Simulation summary

Crystal  Symmetry  System  Theory  Remark  Result  measured
2H-tungsten diselenide  -  -3.6% strain along the [0001] axis, no transverse cell relaxation  PBE+D3(BJ)  -  lowest zone-center optical phonon frequency (negative if imaginary) 34.35 cm-1; ε∞ (isotropic average) 14.02  -
HfTiO4  Pmmm  -3.6% uniaxial strain along [100], other dimensions held  GGA-PBEsol  -  harmonic mean of the directional hole effective masses 2.617 m₀; strain energy per atom 24.35 meV per atom; uniaxial stress σ (positive in tension) -19.12 GPa  -
sphalerite (zinc sulfide)  -  under +1.2% shear between [001] and [110]  Stillinger-Weber (force field)  -  strain energy per atom 0.210 meV per atom; stress in shear 0.285 GPa  -
YAH (yttrium orthoaluminate)  -  (11-20)-plane biaxial strain: +4.5%, cell clamped out of plane  PET-OMat-S (machine-learned potential)  -  strain energy per atom 54.13 meV per atom; average in-plane normal stress (+ tensile, − compressive) 14.39 GPa  -
Ga4Se3S  P3m1  -2% biaxial strain in the (0001) plane  HSE06@PBE  -  calculated minimum vertical band gap 2.156 eV  -
pyrite-type nickel diarsenide  Pa-3  -  GGA-PBE  -  density 7.113 g/cm^3; average nearest-neighbor distance 2.406 Å; lattice parameter along the a axis 5.796 Å; ⟨d⟩ from the Ni site to its 6 NNs 2.406 Å  density 7.24 g/cm³ (pyrite, 298 K), a = 5.763 Å (pyrite, 298 K)
Pb3Co2Ge4O14  P1  -  r²SCAN  -  net magnetic moment μ 0.35 μ_B/atom  -
GeSb2Se2Te2  -  sheet, εxx = +2.25%, other strain components zero, x ∥ shortest lattice vector  GGA-PBEsol  -  average nearest-neighbor distance 2.834 Å; separation of the outermost nuclei along the surface normal 10.62 Å; minimum first-shell distance around Se 2.620 Å; longest Se bond length in the first coordination shell 2.801 Å  -
YGaAl2N4  Cm  -  MACE-MPA-0 (machine-learned potential)  -  E_form -1.08 eV atom⁻¹  -
Pd2B  I4/mcm  with the lattice vectors of Ni2B  GGA-PBEsol  -  average nearest-neighbor distance 2.108 Å; ⟨d⟩ from the Pd site to its 15 NNs 2.442 Å  -
CuGaZn  Pmmm  with the lattice vectors of CuGaAl  GGA-PBEsol  -  DOS near EF (about ±0.2 eV) 0.354 states/eV per atom; avg. Fermi velocity vF 9.840 10⁵ m/s  -
Mo3CrS4Se4  P3m1  uniaxial strain ∥ [11-20]: -1.6%  rVV10  -  V/N 19.3 Å^3/atom  -
Ga2AlP2N  P3m1  -  BLYP  doubtful: it includes the strain energy of another functional's geometry  E_form -0.40 eV atom⁻¹  -
rhombohedral double perovskite Ba2BiTaO6  -  (10-10)-plane biaxial strain: +2.4%, cell clamped out of plane  GGA-PBE  doubtful: the cells may differ in a second way, such as a distortion that only some of them made, so their differences needn't come from the stated change  strain energy per atom 14.08 meV per atom; average in-plane normal stress (+ tensile, − compressive) 5.653 GPa  -
Sr2FeO3Cl  P4/nmm  uniaxial strain ∥ [110]: -3%  GGA-PBEsol  -  calculated bandgap 0.00 eV  -
Cu6TaVSe8  P-4m2  +1% biaxial strain in the (001) plane  GGA-PBEsol  -  V/N 21.8 Å^3/atom  -